Computed values

Within vdW-DF3-opt2, V [Im-3m, #229] is found to have a N(E) within ~0.4 eV of E_F of 1.656 states/eV per atom.

In4B2As3Sb3 [P3m1, #156] (keeping the Ga4B2As3Sb3 lattice) was studied in r2SCAN+SOC, where its N(E) within ~0.4 eV of E_F equals 0.191 states/eV per atom.

Si5C [P-6m2, #187] was studied in r2SCAN+SOC, where its N(E) within ~0.4 eV of E_F equals 0.107 states/eV per atom.

Within LDA, LiCo2Ge [I4/mmm, #139] is found to have a N(E) within ~0.4 eV of E_F of 0.843 states/eV per atom.